{"compound": "Mg2Au8Sb", "space_group": "C2/m", "method": "DFT (r2SCAN)", "average Bader charge of Mg [e]": 1.64, "average Bader charge of Au [e]": -0.48, "average Bader charge of Sb [e]": 0.57}